Computed values

| formula | space group | method | formation energy per atom [eV per atom] |
|---|---|---|---|
| monoclinic S6Ti2Zr | C2/m | r2SCAN | -1.58 |
| triclinic Cd3La2O12Sn3 | P-1 | r2SCAN | -2.15 |
| cubic CuGa | P213 | r2SCAN | -0.02 |
| tetragonal Ga5Ni | I4/mcm | r2SCAN | -0.15 |
| A15 SnZr3 | - | r2SCAN | -0.40 |
| hexagonal Nb3S6Sb | P63/mcm | r2SCAN | -1.10 |
| tetragonal HLiPd | P4/mmm | vdW-DF-cx | -0.37 |
| orthorhombic Ga3PtSr | Cmcm | r2SCAN | -0.76 |